A15 niobium-germanium, Au_Nb center, 1 out of 24
functional: r2SCAN
DOS near E_F (about ±0.4 eV): 0.820 states/eV per atom

V4C2Si [Cmcm], neutral V vacancy (3-fold site), 42-atom cell
functional: SOGGA
DOS near E_F (about ±0.4 eV): 0.597 states/eV per atom